Computed values

Within transition-state theory on rev-vdW-DF2//r²SCAN+rVV10, the reaction [C4H3N]H* + HfCl4 → [C4H3N]HfCl3* + HCl at a full inhibitor layer of pyrrole (bound by pyrrole → C4H4N* + ½ H2; 4.7 per nm²) on pristine W(110) (surface cell area 1.48 nm², p = 10 Pa) (remark: not checked against measurements; with estimated vibrations) is found to have a log10(net TOF / s⁻¹) at 150 °C, without competing reactions of -9.6, a log10(net TOF / s⁻¹) at 250 °C, without competing reactions of -8.0 and a log10(net TOF / s⁻¹) at 350 °C, without competing reactions of -6.9.
An O atom (bonded to 3 Ga; 2.65 Å from the defect) at an O vacancy holding two H (charge +2; as one H on metal and a hydroxyl; the missing O was bonded to 1 In and 3 Ga; nearest metals Ga at 1.9 Å, Ga at 2.2 Å, Ga at 2.3 Å, In at 2.5 Å and Ga at 3.6 Å) in amorphous In-Ga oxide (In:Ga = 1:5) was studied in HSE06 on r²SCAN geometries (remark: such values missed their lab check; a learned potential made the glass), where its NQCC C_Q for ¹⁷O equals 5.76 MHz.